We ran HSE06 on a Mo atom occupying a Zr lattice site in monoclinic ZrO2 (P2_1/c, monoclinic) (charge 0, spin 1, about C1 symmetry, nucleus: Mo with 7 O at 2.02 to 2.21 Å, part of the defect and with the most spin) (remark: transition-metal guests' couplings missed their lab check; the orbital term is left out, and may be large) and found that its principal value of A(⁹⁵Mo) smallest in magnitude is 72.8 MHz, its middle-magnitude principal component of the molybdenum-95 hyperfine interaction is 92.4 MHz, its ⁹⁵Mo hyperfine A-tensor eigenvalue with the largest absolute value is 109 MHz and its ⁹⁵Mo isotropic HFCC due to spin polarization of the core electrons is 18.3 MHz.

When Pb-doped InGaZnO4 (R3m, 11.1% of Ga sites substituted, 1.4×10²¹ cm⁻³) (crystal with Ga and Zn in separate layers, periodic array of neutral dopants, at the undoped r2SCAN lattice, no spin-orbit coupling) is calculated with HSE06 on r2SCAN geometries (remark: not checked against measurements), the mean energy of the minority-spin Pb s level in the conduction band (above the valence band edge) is 3.21 eV, the bottom of the minority-spin Pb s level in the conduction band (above the valence band edge) is 3.05 eV, the top of the minority-spin Pb s level in the conduction band (above the valence band edge) is 3.38 eV, the filling of the minority-spin Pb s level in the conduction band is 0.0 % and the share on Pb of the minority-spin Pb s level in the conduction band is 31 %.

We ran PBE0-D3(BJ)//ωB97X-D3(BJ) on the gas-phase ion-pair formation e⁻ + TaCl4(NMe2) → TaCl4⁻ + NMe2⁺ (rearranged) + e⁻ (remark: not checked against measurements; a ground state's spin is unsure) and found that its thermochemical threshold at 0 K is 7.26 eV.

We ran r2SCAN with HSE06 band edges on a Ru atom occupying an In lattice site in Al3InP4 (P-43m, cubic) (an ordered alloy, in the growth that favours it most, with chemical potentials relative to the elements of -0.72 eV for Ru and -0.09 eV for In) (remark: an unsure finite-size correction; not checked against measurements) and found that its energy of formation for net charge -3 with the electron chemical potential at the VBM is 9.96 eV.

When the reaction Ni(CO)4* → Ni(CO)3* + CO* on Ni-terminated δ-Ni2Si(100) (axes b < a < c) precovered with 13.4 Si per nm² (1.05 nm² cell) is calculated with optB88-vdW//rev-vdW-DF2 (remark: the same calculation in rev-vdW-DF2 missed its lab check on clean surfaces' barriers; the surface itself rearranges), the forward barrier Ea,fwd, referenced to the adsorbed reactant is 0.41 eV.

We ran ωB97M-V//ωB97X-D3(BJ) on the gas-phase dissociation YH(NEtMe)2⁺ (rearranged) → Y(NEtMe)2⁺ (rearranged) + H (remark: not checked against measurements) and found that its 0 K dissociation energy is 0.97 eV.

When a vacancy of Si next to interstitial F in 4H-SiC (P63mc) (4H polytype, charge -3, on the Si site with 4 C at 1.88 to 1.89 Å) is calculated with r2SCAN (remark: such values missed their lab check), the Si 2p binding-energy shift from the defect-free crystal in the initial-state approximation (average of 2 atoms 3.6 Å from the defect center) is -1.54 eV and the Si 2p EB(defective) − EB(pristine) in the initial-state picture for an atom 3.7 Å from the defect centre is -1.56 eV.

When the reaction SiMe3(NHSiMe3) → SiMe3* + NHSiMe3* (dissociative adsorption) on bare HfO2(-111) in the monoclinic phase (1.31 nm² cell) is calculated with r2SCAN+rVV10, the ΔZPE‡ relative to the adsorbed pre-reaction complex is -0.02 eV, the zero-point energy correction to the transition-state energy relative to the separated reactants is 0.01 eV, the ZPE contribution to the adsorption energy of the intact reactant is 0.03 eV and the ΔZPE_rxn (separated reactants → product) is 0.03 eV.

We ran DD-RSH-CAM on a Ti interstitial in α-NbO2 (I4_1/a, tetragonal) (remark: this charge state isn't settled) and found that its closest titanium–oxygen distance, charge state +5 is 2.03 Å, its closest titanium–oxygen distance, charge state +1 is 1.98 Å and its closest titanium–oxygen distance, charge state 0 is 2.05 Å.

When the reaction TiCp2* → Ti(Cp)* + (Cp)* on Si/Ti-terminated C54-TiSi2(131) (axes a < b < c) is calculated with r2SCAN+rVV10//rev-vdW-DF2 (remark: this method puts whole depositions too far uphill; an adsorbate's ring lies on the surface, and has nearly left its metal), the reaction energy with each species adsorbed separately is -0.23 eV.

We ran PBEsol ΔSCF on r2SCAN+rVV10 geometries on a surface O atom (bonded to H and Si, and to In of the adsorbate; 0.1 Å above the adsorbate-free surface's top heavy atom) beside the adsorbed product of the step O-InMe2* → O-In(CH2)* + CH4 (earlier: InMe3 binds at O-H and loses Me as CH4) on (101) surface of α-cristobalite SiO2 with a single-silanol density of 4.9 nm⁻² (coverage 0.61 per nm²) (remark: its lab check passed, but had no case like this; the product may have lower forms) and found that its O 1s core-level binding energy (CLBE, from the surface's pre-adsorption vacuum level, aligned to one measured peak) is 539.06 eV and its binding energy offset of the oxygen 1s photoemission peak from the substrate's own peak is 1.12 eV.

We ran r2SCAN on an O atom (bonded to 1 In and 2 Ga; 3.87 Å from the defect) at interstitial H (charge +1; as a hydroxyl; nearest metals Ga at 2.5 Å, Ga at 2.6 Å, Ga at 2.8 Å, Ga at 2.9 Å and In at 3.1 Å) in amorphous In-Ga-O with In:Ga = 1:2 (remark: not checked against measurements; a learned potential made the glass; includes a lasting rearrangement of the glass; without the cell's charged background, about 0.2 eV higher per unit of positive charge; with the core hole its sign may differ) and found that its initial-state contribution to the O 1s binding energy shift from the average over O atoms in the defect-free film is -0.20 eV and its initial-state ΔBE(O 1s) vs. the same atom without the defect is 0.46 eV.

When an Al atom occupying a Ge lattice site adjacent to a H interstitial in hexagonal GeO2 (charge 0, atom: Al with 4 O at 1.71 to 1.89 Å, part of the defect) is calculated with HSE06 ΔSCF on r2SCAN geometries (remark: such values missed their lab check, which had only other elements), the ΔEB(Al 2p) relative to Al_Ge (q = -1) is 1.40 eV.

When interstitial Co in stibnite Sb2S3 (Pnma) is calculated with HSE06, the closest cobalt–sulfur distance, charge state +2 is 2.30 Å, the closest cobalt–sulfur distance, charge state 0 is 2.28 Å and the closest cobalt–sulfur distance, charge state -5 is 2.17 Å.

We ran B3LYP-D4/C-PCM on the fifth intermediate in the aqueous cleavage of the Si-O bond of Si(NH2)2(OH)-OSiH3 (a cluster model of silicon oxynitride) by HF with H3PO4 (3 further explicit waters, etchant at 1 mol/L, its parts already together, associative path; at this point: adduct) and found that its Si–O distance to the leaving group is 1.873 Å, its Si–F distance to the incoming group is 1.692 Å and its ∠(new bond, bond to LG) is 176 °.

We ran HSE06+D3(BJ) on the H interstitial near the amorphous HfO2/monolayer WS2 interface (0.4 Å into the monolayer WS2 from interface 1, bonded to 1 O at charge +1, bonded to 1 Hf at charge -1, Fermi level at the VBM of monolayer WS2, against H2 molecules) (remark: one site in one model; its depth differs with its charge; not checked against measurements) and found that its defect formation energy E_f for q = -1 is 2.37 eV.

We ran rev-vdW-DF2 on the reaction Hf(N(CH3)2)3Cp(g) + 2 SiH3Cl(g) → HfSi(s) + SiCl2(g) + 4 C2H4(g) + 3 HCN(g) + 5 H2(g) (remark: this method missed its lab check, putting depositions too far uphill) and found that its electronic contribution to the reaction energy is 9.44 eV, its Gibbs reaction energy at 200 °C, all gases at 1 bar each is 1.57 eV, its Gibbs reaction energy at 300 °C, all gases at 1 bar each is 0.15 eV and its Gibbs reaction energy at 400 °C, all gases at 1 bar each is -1.27 eV.

When the recoil ejection of Cl from the surface of Mo(110), with half a layer of O in threefold hollows (2×1), then modified (added Cl: 7.2 per nm²) (kick along the outward normal to the Cl atom, which has 3 Cl-Mo bonds to the surface and is outermost, 1.12 nm² cell at 0 K) is calculated with r2SCAN (remark: this method missed its lab check on differences between elements' cohesive energies), the unrelaxed binding energy of Cl (cost of removal as a neutral atom, all atoms fixed) is 3.04 eV.

When BP (F-43m) with Si on 1.56% of the B sites (6.7×10²⁰ cm⁻³) (periodic array of neutral dopants, at the undoped r2SCAN lattice, no spin-orbit coupling) is calculated with LAK on r2SCAN geometries (remark: not checked against measurements), the scattering potential of the dopant for conduction electrons (product of cell volume and r.m.s. matrix element, wave vector change 0.69 Å⁻¹, 0.04 eV from the band edge) is 13 eV Å³.

When gaseous WCl5(OSiMe3) (name: pentachloro(trimethylsiloxo)tungsten) is calculated with G0W0@ωB97X-D3(BJ)//ωB97X-D3(BJ) (remark: not checked against measurements), the vertical ionization energy from occupied level 19 (counted from the HOMO, degenerate levels as one) is 25.3 eV and the vertical ionization energy from occupied level 20 (counted from the HOMO, degenerate levels as one) is 30.8 eV.

We ran LDA on beryllium- and germanium-codoped wurtzite AlN, with 25% and 25% of cation sites occupied, respectively (stress-free, one quasi-random Al24Be12Ge12N48 cell, lowest unconstrained path found for polarization reversal in 48 formula units) (remark: not checked against measurements) and found that its polarization reversal barrier is 94.8 meV per formula unit.

When a Ga atom (bonded to 5 O; 2.30 Å from the defect) at an O vacancy holding two H (charge 0; as two H on metals; the missing O was bonded to 1 Ga and 3 Zn; nearest metals Zn at 1.7 Å, Zn at 2.0 Å, Ga at 2.3 Å, Zn at 2.9 Å and Ga at 3.2 Å) in amorphous InGaZnO_x (In/Ga/Zn molar ratio 1/3/2) is calculated with r2SCAN (remark: such values missed their lab check; a learned potential made the glass), the NQCC C_Q for Ga-71 is 30.2 MHz and the EFG asymmetry parameter η is 0.29.

We ran HISS on an As-on-Ga antisite adjacent to a Ga vacancy in ZB GaAs (net spin 1 μB at charge 0 and 0 μB at charge -1) (remark: such values missed their lab check) and found that its Franck–Condon relaxation energy in charge state 0 after a vertical transition from charge state -1 is 0.22 eV, its Huang–Rhys factor on the q = 0 potential energy surface, starting from the q = -1 structure is 17, its effective mode energy in charge state 0, one-dimensional 0/-1 configuration coordinate is 13 meV, its Franck–Condon relaxation energy in charge state -1 after a vertical transition from charge state 0 is 0.35 eV, its Huang–Rhys factor on the q = -1 potential energy surface, starting from the q = 0 structure is 24 and its effective mode energy in charge state -1, one-dimensional 0/-1 configuration coordinate is 14 meV.

We ran r2SCAN on r2SCAN+rVV10 geometries on a C atom (bonded to 2 O, and to O of the surface) of intact adsorbed CO2 on hydroxyl-covered wurtzite-type ZnO(0001) bearing 5.6 bridge-bonded OH groups per square nanometer (coverage 0.92 per nm²) (remark: the slab has an unscreened polarization field; a bond of the surface opens) and found that its Q_Bader of C (ground state) is 2.27 e.

When CO on an initially clean (110) surface of RuO2 (coverage 0.85 per nm², intact) is calculated with vdW-DF2 (remark: the same calculation in r2SCAN+rVV10 missed its lab check), the adsorbate binding energy Eb (more negative = stronger binding) is -1.30 eV.

We ran r2SCAN on an Al atom occupying a Si lattice site adjacent to an O atom occupying a N lattice site in beta-Si3N4 (P6_3/m, hexagonal) (on the N site with 3 Si neighbours at a mean 1.73 Å, net spin 1 μB at charge -1 and 0 μB at charge -2) (remark: one charge is never the lowest (negative U); the pair isn't bound at some charges) and found that its total mass-weighted distortion ΔQ (-1/-2) is 2.09 amu^½ Å and its largest atomic displacement between the -1 and -2 charge states is 0.36 Å.

When an O atom (bonded to 1 In and 2 Ga; 2.21 Å from the defect) at an O vacancy (charge +2; the missing O was bonded to 1 In and 2 Ga; nearest metals Ga at 1.9 Å, Ga at 2.3 Å, In at 2.5 Å, In at 3.0 Å and Ga at 3.2 Å) in amorphous InGaZnO_x (In/Ga/Zn molar ratio 2/3/1) is calculated with LAK on r2SCAN geometries (remark: such values missed their lab check; a learned potential made the glass), the ¹⁷O quadrupole coupling constant (C_Q) is 5.26 MHz.

We ran ωB97X-D3(BJ) on gaseous V(SiMe3)Cl3⁻ (triplet, anion of: trichloro(trimethylsilyl)vanadium) and found that its V–Si distance is 2.473 Å, its V–Cl distance (center to ligand) is 2.252 Å, its angle Cl-V-Cl is 116 ° and its θ(Cl–V–Si) is 102 °.

When an ordered monolayer of the carboxylic acid C9H18O2 (R-COOH → RCOO* + ½ H2, R = octyl) on bare Pd(111) (3.81 molecules per nm², 1 per cell) is calculated with rev-vdW-DF2 (remark: this kind of calculation missed its lab check; r2SCAN+rVV10's magnetism here may be an artefact; such changes were mostly too negative), the work function difference (coated minus uncoated) is -1.21 eV.

When OCHCC(O)O* → CHCC(O)O* + O* on Ir(100) is calculated with rev-vdW-DF2 (remark: not checked against measurements), the reaction energy with each species adsorbed separately is 0.26 eV.

We ran r2SCAN ΔSCF on r2SCAN+rVV10 geometries on an N atom (bonded to 2 H and N, and to Ti of the surface) of intact adsorbed N2H4 on bare TiO2 anatase (101) surface (coverage 0.86 per nm²) and found that its N 1s core-level binding energy (CLBE, from the surface's pre-adsorption vacuum level, aligned to one measured peak) is 406.18 eV.

We ran r2SCAN with a full core hole on an O atom (neighbours In at 2.07 Å (which has 6 O), In at 2.08 Å (6 O), In at 2.11 Å (6 O)) in amorphous In-Ga-O with In:Ga = 1:1 (defect-free, quenched sample 7, 1 eV broadening, energy scale calibrated to ZnO's measured peak) (remark: not checked against measurements; a learned potential made the glass) and found that its oxygen K-edge photoabsorption cross section at peak 1 of 3 is 0.76 Mb, its O K-edge XAS intensity at the top of peak 2 of 3 (as a cross section) is 0.92 Mb and its O K-edge NEXAFS cross section at the 3rd of 3 maxima is 0.42 Mb.